First-principles data

We ran CCSD(T)//PBE0-D3(BJ) on the gas-phase reaction GeMe3(vinyl) → GeMe3 + vinyl (remark: not checked against measurements) and found that its bond dissociation enthalpy, ΔH_298 is 373.7 kJ mol⁻¹.